Task: estimate the ωB97M-V//ωB97X-D3(BJ) result for the gas-phase dissociation LiCp → Li + Cp (remark: not checked against measurements).
Answer: bond dissociation energy (BDE) at 0 K 3.70 eV

Q: What does B2GP-PLYP-D3(BJ)//ωB97X-D3(BJ) give for the gas-phase dissociation CuCp(CNMe) → Cu(CNMe) + Cp (CNMe: methyl isocyanide) (remark: not checked against measurements)?
A: The bond dissociation energy (BDE) at 0 K is 3.95 eV.

Q: What does ωB97M-V//ωB97X-D3(BJ) give for the gas-phase dissociation IrCp(CO)(OH2) → IrCp(CO) + H2O (remark: not checked against measurements; a ground state's spin is unsure)?
A: The bond dissociation energy (BDE) at 0 K is 0.84 eV.

Q: What does ωB97M-V//ωB97X-D3(BJ) give for the reaction GeCl(NH2)3(g) → GeCl(NH2)2(g) + NH2(g) (remark: not checked against measurements)?
A: The bond dissociation energy (BDE) at 0 K is 3.69 eV.

Q: What does ωB97M-V//ωB97X-D3(BJ) give for the gas-phase dissociation CF3COOH → CF3CO2 + H (parent molecule: trifluoroacetic acid) (remark: not checked against measurements)?
A: The bond dissociation energy (BDE) at 0 K is 4.85 eV.

Q: What does PBE0-D3(BJ)//ωB97X-D3(BJ) give for the gas-phase dissociation GeMe3(vinyl) → GeMe2(vinyl) + CH3 (remark: not checked against measurements)?
A: The bond dissociation energy (BDE) at 0 K is 3.27 eV.

Task: estimate the r2SCAN-D4//ωB97X-D3(BJ) result for the gas-phase dissociation EtPO3H2 → CH2P(O)(OH)2 + CH3 (parent molecule: ethylphosphonic acid) (remark: not checked against measurements).
Answer: bond dissociation energy (BDE) at 0 K 3.48 eV

Task: estimate the ωB97M-V//ωB97X-D3(BJ) result for cleavage of the SbCl3–Cl bond in gas-phase SbCl4 (remark: not checked against measurements).
Answer: bond dissociation energy (BDE) at 0 K 0.87 eV

Q: What does CCSD(T)//ωB97X-D3(BJ) give for the gas-phase dissociation AlMeF2 → AlMeF + F (remark: not checked against measurements)?
A: The bond dissociation energy (BDE) at 0 K is 6.86 eV.

Q: What does CCSD(T)//ωB97X-D3(BJ) give for the gas-phase dissociation Ga(NCO)2 → Ga(NCO) + NCO (remark: not checked against measurements)?
A: The bond dissociation energy (BDE) at 0 K is 2.05 eV.

Q: What does ωB97M-V//ωB97X-D3(BJ) give for the reaction CF3CHO(g) → CF3(g) + HCO(g) (parent molecule: trifluoroacetaldehyde) (remark: not checked against measurements)?
A: The bond dissociation energy (BDE) at 0 K is 3.55 eV.

Task: estimate the ωB97M-V//ωB97X-D3(BJ) result for the gas-phase dissociation TeO2(OH) → TeO(OH) + O (remark: not checked against measurements).
Answer: bond dissociation energy (BDE) at 0 K 2.50 eV

Task: estimate the B2GP-PLYP-D3(BJ)//ωB97X-D3(BJ) result for the gas-phase dissociation SiI(NMe2)2 → Si(NMe2)2 + I (remark: not checked against measurements).
Answer: bond dissociation energy (BDE) at 0 K 1.55 eV

Task: estimate the ωB97M-V//ωB97X-D3(BJ) result for the gas-phase dissociation Ru(EtCp)Et(CO)2 → RuEt(CO)2 + EtCp (remark: not checked against measurements).
Answer: bond dissociation energy (BDE) at 0 K 3.75 eV

Task: estimate the ωB97M-V//ωB97X-D3(BJ) result for the gas-phase dissociation GaMe(OH)2 → GaMe(OH) + OH (remark: not checked against measurements).
Answer: bond dissociation energy (BDE) at 0 K 4.45 eV

Q: What does ωB97M-V//ωB97X-D3(BJ) give for the gas-phase dissociation Si(nBu)F3 → SiF3 + nBu (remark: not checked against measurements)?
A: The bond dissociation energy (BDE) at 0 K is 4.29 eV.